WTiInN₂ (space group P-3m1), no spin | r2SCAN meta-GGA | V/N 12.9 Å3/atom
Fe₂VB₄ (space group Immm) | r2SCAN meta-GGA | rigidity modulus 201 GPa | elastic modulus 474 GPa
WO₃ (space group P-42₁c) | r2SCAN+rVV10 | heat of formation -2.34 eV atom⁻¹; vs measured: WO3 (yellow, P21/c): formation enthalpy -2.18 eV/atom (298 K)
Fe₂W₄Ge (space group I4/mmm) | r2SCAN meta-GGA | V/N 14.6 Å3/atom
Fe₄AgF₁₄ (space group Pnnm) | r2SCAN+U | theoretical density 4.23 g/cm³ | energy above the convex hull of competing phases 49 meV/atom
RuY₂NaO₆ (space group P2₁/c) | r2SCAN meta-GGA | incompressibility 122 GPa
Ag₃HSe₂O₈ (space group Cc) | r2SCAN meta-GGA | calculated bandgap 1.39 eV
Be₄LiP₃ (space group Cmcm) | r2SCAN meta-GGA | heat of formation -0.46 eV atom⁻¹
Bi₂O₃ (space group P2₁/m) | r2SCAN meta-GGA | net spin moment 0.00 μ_B/atom
CoBr₂ (space group Ibam) | r2SCAN+U | net spin moment 0.00 μ_B/atom
Re₄La₂BaO₁₂ (space group Pm) | HSE06 hybrid DFT | net spin moment 0.00 μ_B/atom
CuMgV2O6 (space group P-1) | r2SCAN+U | heat of formation -2.28 eV atom⁻¹